Calculated properties

Mg2O3Zn (I4/mmm) (-1.6% biaxial strain parallel to (001)) was studied in SevenNet-0 (machine-learned potential), where its cell volume per atom equals 9.7 Å³ per atom.
Within r²SCAN, HfN2OZr (Cm) is found to have a calculated band gap of 2.19 eV.